Computed values

[DFT-r2SCAN] Ca2Mg2ThGe3O12 (space group I-42d): net magnetic moment = 0.00 μB/atom